Calculated properties

1. atomic N adsorbed on zinc-blende ZnS(110), with one H2S for each top Zn, a third of them split into SH and H, surface concentration 0.82E14 cm-2: rev-vdW-DF2//r2SCAN+rVV10 (remark: not checked against measurements; the surface is metastable, as it has a lower form; at best metastable, as a reacted form is lower in r2SCAN+rVV10) adsorption energy (negative if bound) -2.45 eV, adsorption energy (against half a free N2 molecule) 2.71 eV
2. Ta(CH3)3Cl2* on TaSi2(10-12) (Si-terminated) with 6.5 I per nm² pre-adsorbed, surface cell area 1.53 nm²: rev-vdW-DF2 (remark: this method missed its lab check on clean surfaces; the surface itself rearranges; an adsorbed state may be short-lived; the search may have missed a lower arrangement of the layer) adsorption energy (negative if bound) -0.46 eV
3. PH3 adsorbed on fluorinated hexagonal La2O3(0001), with 15.0 F per nm², coverage 0.83 per nm², intact: HSE06-D3//r2SCAN+rVV10 (remark: not checked against measurements; one of several forms of this termination; the surface is metastable, as it has a lower form) adsorption energy (negative if bound) -0.54 eV
4. atomic Cl adsorbed on Al/Co-terminated CoAl(110) precovered with 3.3 CH3CH(CH2)CH3 per nm², surface cell area 0.91 nm²: RPBE//rev-vdW-DF2 (remark: the same calculation in rev-vdW-DF2 missed its lab check on clean surfaces) adsorption energy (negative if bound) -3.27 eV, change in adsorption energy from the clean surface (positive if weaker) -0.03 eV
5. Co(iPr-amd)2 adsorbed on Si-terminated CoSi2(111) precovered with 6.1 H per nm², 1.49 nm² cell, iPr-amd: N,N'-diisopropylacetamidinate: rev-vdW-DF2 (remark: this method missed its lab check on clean surfaces) adsorption energy (negative if bound) -2.00 eV, change in adsorption energy from the clean surface (positive if weaker) 0.64 eV
6. adsorbed Si3H8 on the silicon-terminated (110) surface of Mo3Si already bearing 3.7 PF3 per square nanometer, surface cell area 1.35 nm²: optB88-vdW//rev-vdW-DF2 (remark: the same calculation in rev-vdW-DF2 missed its lab check on clean surfaces; the layer rearranges into a higher form than its reference, and a lower one may exist) adsorption energy (negative if bound) -1.31 eV
7. CH4 adsorbed on Al/Cu-terminated θ-CuAl2(101): RPBE//rev-vdW-DF2 (remark: the same calculation in rev-vdW-DF2 missed its lab check) adsorption energy (negative if bound) 0.05 eV
8. BF3 on fluorinated bixbyite In2O3(111) (3.4 bridging F/nm²), molecular adsorption, coverage 0.56 nm⁻²: HSE06-D3//r2SCAN+rVV10 (remark: not checked against measurements) adsorption energy (negative if bound) -1.69 eV
9. Ru(EtCp)2 adsorbed on GaN(0001), with OH on three in four of the top Ga atoms and H2O on the rest, coverage 0.95 per nm², intact: ωB97M-V//r2SCAN+rVV10 (remark: not checked against measurements; the slab has an unscreened polarization field; the surface is metastable, as it has a lower form) adsorption energy (negative if bound) -0.89 eV
10. Ir(acac)3 adsorbed on Si-precovered Ir(211) (2.2 Si/nm²), 1.82 nm² cell, acac: acetylacetonate: RPBE//rev-vdW-DF2 (remark: the same calculation in rev-vdW-DF2 missed its lab check on clean surfaces) adsorption energy (negative if bound) 0.32 eV, change in adsorption energy from the clean surface (positive if weaker) 0.66 eV
11. WOF4 adsorbed on the I-precovered (5.6 nm⁻²), Si-terminated (112) surface of tetragonal WSi2, surface cell area 1.24 nm²: optB88-vdW//rev-vdW-DF2 (remark: the same calculation in rev-vdW-DF2 missed its lab check on clean surfaces; the surface itself rearranges; the layer has a lower arrangement that the search missed; may include a further rebuilding of the surface) adsorption energy (negative if bound) -0.56 eV
12. O2 on Me-amd-precovered Ru(0001) (3.1 Me-amd/nm²), 1.59 nm² cell, Me-amd: N,N'-dimethylacetamidinate: rev-vdW-DF2 (remark: this method missed its lab check on clean surfaces) adsorption energy (negative if bound) -2.57 eV
13. atomic I adsorbed on Ni-terminated δ-Ni2Si(100) (axes b < a < c) precovered with 5.7 I per nm², 1.05 nm² cell: r2SCAN+rVV10//rev-vdW-DF2 (remark: the same calculation in rev-vdW-DF2 missed its lab check on clean surfaces) adsorption energy (negative if bound) -2.50 eV, change in adsorption energy from the clean surface (positive if weaker) 0.74 eV
14. Hf(NMe2)4 adsorbed on fluorinated MgO(111), with 13.1 bridging F per nm², molecular adsorption, coverage 1.09 nm⁻²: rev-vdW-DF2//r2SCAN+rVV10 (remark: not checked against measurements; a dense layer's value rather than a lone molecule's) adsorption energy (negative if bound) -0.51 eV
15. PH3 on an initially clean (110) surface of GaP, molecular adsorption, coverage 0.80 nm⁻²: HSE06-D3//r2SCAN+rVV10 (remark: the same calculation in r2SCAN+rVV10 missed its lab check) adsorption energy (negative if bound) -1.01 eV
16. H2 on a-HfO2 with 6.7 F per nm², molecular adsorption, coverage 0.84 nm⁻²: RPBE-D3//r2SCAN+rVV10 (remark: not checked against measurements; one small patch, and a learned potential made the glass; the surface is metastable, as it has a lower form) adsorption energy (negative if bound) -0.12 eV
17. N2H4 on Mo(110) with 5.3 preadsorbed I atoms per nm², surface cell area 1.12 nm²: optB88-vdW//rev-vdW-DF2 (remark: the same calculation in rev-vdW-DF2 missed its lab check on clean surfaces) adsorption energy (negative if bound) -1.31 eV, change in adsorption energy from the clean surface (positive if weaker) 0.40 eV
18. atomic N adsorbed on β-Si3N4(0001) with 6.0 Si-H and 6.0 NH per nm², surface concentration 0.67E14 cm-2: RPBE-D3//r2SCAN+rVV10 (remark: not checked against measurements; at best metastable, as a reacted form is lower in r2SCAN+rVV10; a bond of the surface opens) adsorption energy (negative if bound) -1.98 eV, adsorption energy (against half a free N2 molecule) 3.08 eV
19. ZnEt2 adsorbed on Cu(100), with half a layer of Cl in fourfold hollows (c(2×2)), molecular adsorption, coverage 0.99 nm⁻²: r2SCAN+rVV10 (remark: not checked against measurements) adsorption energy (negative if bound) -0.54 eV
20. PH3 on hydroxylated α-Al2O3(1-102) (4.1 terminal OH, 4.1 bridging OH per nm²), molecular adsorption, coverage 0.82 nm⁻²: HSE06-D3//r2SCAN+rVV10 (remark: not checked against measurements) adsorption energy (negative if bound) -1.05 eV
21. NO on Rh(111) with 6.0 preadsorbed Cl atoms per nm², surface cell area 1.01 nm²: r2SCAN+rVV10//rev-vdW-DF2 (remark: the same calculation in rev-vdW-DF2 missed its lab check on clean surfaces; the slab's lower magnetic state isn't used) adsorption energy (negative if bound) -2.34 eV, change in adsorption energy from the clean surface (positive if weaker) 0.42 eV
22. Ni(CH2CHCH2)2 adsorbed on the (100) facet of NiAl with Al as the terminating layer: RPBE//rev-vdW-DF2 (remark: the same calculation in rev-vdW-DF2 missed its lab check) adsorption energy (negative if bound) -2.12 eV, formation energy (against Ni(s), CH4(g) and H2(g)) 5.64 eV
23. single Cl atom on the (110) facet of RhAl terminated by both Al and Rh, precovered with 5.9 Cl per square nanometre, surface cell area 1.01 nm²: RPBE//rev-vdW-DF2 (remark: the same calculation in rev-vdW-DF2 missed its lab check on clean surfaces) adsorption energy (negative if bound) -2.21 eV, change in adsorption energy from the clean surface (positive if weaker) 0.79 eV
24. AlEt3 adsorbed on bare AlN(10-10), coverage 1.08 per nm², intact: RPBE-D3//r2SCAN+rVV10 (remark: not checked against measurements; partly dissociated, with a bond stretched by over 18%; counts from the monomer, though the vapour can be largely dimers; at best metastable, as a reacted form is lower in r2SCAN+rVV10) adsorption energy (negative if bound) -3.19 eV
25. Ru(EtCp)2 adsorbed on bare GaAs(110), molecular adsorption, coverage 0.74 nm⁻²: r2SCAN+rVV10 (remark: this method missed its lab check) adsorption energy (negative if bound) -0.87 eV
26. ScCp3 adsorbed on Sc/Si-terminated ScSi(010) (axes c < a < b): r2SCAN+rVV10//rev-vdW-DF2 (remark: the same calculation in rev-vdW-DF2 missed its lab check; an adsorbate's ring lies on the surface, and has nearly left its metal) adsorption energy (negative if bound) -1.95 eV
27. CoCp(CO)2 adsorbed on Si(110), with one H on each top Si atom, molecular adsorption, coverage 0.80 nm⁻²: RPBE-D3//r2SCAN+rVV10 (remark: not checked against measurements) adsorption energy (negative if bound) -0.41 eV
28. GaMe3 adsorbed on a free monolayer of MoSe2, molecular adsorption, coverage 0.66 nm⁻²: r2SCAN+rVV10 (remark: not checked against measurements) adsorption energy (negative if bound) -0.50 eV
29. adsorbed AlI3 on the aluminum-terminated (110) surface of Al3Ta already bearing 8.6 CH3O per square nanometer, surface cell area 1.4 nm²: r2SCAN+rVV10//rev-vdW-DF2 (remark: the same calculation in rev-vdW-DF2 missed its lab check on clean surfaces; an adsorbed state may be short-lived; the layer has a lower arrangement that the search missed) adsorption energy (negative if bound) -0.61 eV
30. CH3C(O)CHCCH2 adsorbed on an IrSi(011) slab (axes b < a < c), Si-terminated and precovered with 15.3 Si per nm², surface cell area 1.57 nm²: r2SCAN+rVV10//rev-vdW-DF2 (remark: the same calculation in rev-vdW-DF2 missed its lab check on clean surfaces; the surface itself rearranges; the layer is metastable) adsorption energy (negative if bound) -3.59 eV, change in adsorption energy from the clean surface (positive if weaker) -0.28 eV
31. Hacac adsorbed on Al/Ru-terminated RuAl(110), Hacac: acetylacetone (enol): RPBE//rev-vdW-DF2 (remark: the same calculation in rev-vdW-DF2 missed its lab check) adsorption energy (negative if bound) 0.03 eV, formation energy (against CH4(g), H2O(g) and H2(g)) 6.15 eV
32. Al(N(CH3)2)2(EtCp) adsorbed on Al-terminated Ni2Al3(10-11): RPBE//rev-vdW-DF2 (remark: the same calculation in rev-vdW-DF2 missed its lab check; an adsorbate's ring lies on the surface, and has nearly left its metal) adsorption energy (negative if bound) -1.21 eV, formation energy (against Al(s), CH4(g), NH3(g) and H2(g)) 11.27 eV